According to DD-r2SCANH, Al2 C1 S1 (I-42d, no. 122) has a theoretical smallest direct gap of 2.996 eV.
According to DFT-PBEsol, N3 Ta1 Ti1 V1 (P-6, no. 174) has a density of states within about 0.2 eV of the Fermi level of 0.256 states/eV per atom, a shear modulus (Hill average) of 165.8 GPa, a Young's modulus (Hill average) of 418.4 GPa, an elastic constant C11 of 507.6 GPa, an elastic constant C12 of 220.8 GPa and an elastic constant C13 of 130.6 GPa.
According to DFT-PBEsol, Ag1 Co2 Zr2 (Immm, no. 71) ((001)-plane biaxial strain: -0.75%) has a density of states within about 0.2 eV of the Fermi level of 0.907 states/eV per atom, a largest spin moment on one atom of 0.000 μB, an energy relative to the unstrained cell of 1.135 meV/atom, a mean in-plane stress, positive in tension of -1.714 GPa and a spin polarisation near the Fermi level of -2.43 %.
At the DFT (LDA) level, Al1 N1 (-2.4% biaxial (11-20) strain at constant perpendicular cell length) shows an energy relative to the unstrained cell of 18.73 meV/atom and a mean in-plane stress, positive in tension of -12.82 GPa.